Computed values

compound & case & functional & remark & mean energy of the lowest minority-spin V d level in the conduction band (above the valence band edge) [eV] & bottom of the lowest minority-spin V d level in the conduction band (above the valence band edge) [eV] & top of the lowest minority-spin V d level in the conduction band (above the valence band edge) [eV] & filling of the lowest minority-spin V d level in the conduction band [%] & share on V of the lowest minority-spin V d level in the conduction band [%] \\
\hline
SnO2 (P42/mnm) with V on 4.17% of the Sn sites (1.1×10²¹ cm⁻³) & periodic array of neutral dopants, at the undoped r2SCAN lattice, no spin-orbit coupling & LAK on r²SCAN geometries & not checked against measurements & 3.21 & 3.09 & 3.31 & 0.0 & 85 \\